Compound, Space group, System, Theory, Remark, Surface energy γ [J/m2]
hafnium antimonide (Hf5Sb4), P6_3/mcm, (10-11) surface plane, r2SCAN, -, 0.95
Sc2Mg3Pb3 intermetallic, P6_3/mcm, (10-11) surface plane, r2SCAN, perhaps lowered by a distortion, 0.78
Cs6Pb5GaBr18, P-1, (210) surface, r2SCAN+rVV10, -, 0.20
Be2GdHg16LiSe20(1 0 0) surface, P-4, -, r2SCAN, perhaps lowered by a distortion, 0.27
LaAuSn intermetallic, F-43m, (1 1 0) surface plane, r2SCAN, -, 1.13
Cu3Mn2Ta2O12, Pn-3, (100) surface, r2SCAN+U, may be polar, 1.40
zirconium titanium silicide (Zr3Ti2Si3), Fmm2, (0 1 1) surface plane, r2SCAN, -, 1.99
Sc2Mg3Sn3 intermetallic, P6_3/mcm, (10-10) surface plane, r2SCAN, -, 0.94
O5SSn(1 0 1) surface, P-1, -, r2SCAN, -, 0.41
lithium strontium oxide (Li4SrO), Pmmm, (1 0 0) surface plane, r2SCAN, -, 0.42
CdF2Pb2S2(1 0 3) surface, P4_2/nmc, -, r2SCAN, -, 0.37
calcium tin selenide (CaSnSe2), I4_1/amd, (2 1 1) surface plane, r2SCAN+rVV10, -, 0.52
iron zirconium bromide (FeZr6Br12), R-3, (02-21) surface plane, r2SCAN+rVV10, -, 0.26
barium niobium tungsten oxide (BaNb2WO6), P-62m, (0001) surface plane, r2SCAN, may be polar, 1.34
HgNb7S16, P2/c, (001) surface, r2SCAN+rVV10, -, 0.17
c-boron nitride(3 3 1) surface, -, -, r2SCAN+D4, may be polar, 4.30